First-principles data

r2SCAN predicts that CsCd2 (Imma) has a real part of the relative permittivity at 633 nm of 0.96 and an imaginary part of the dielectric function at 633 nm of 13. r2SCAN predicts that Y6AsP2S3 (C2/m) has a bulk resistivity times mean free path along the axis where the product is largest of 20.8 ×10⁻¹⁶ Ω m².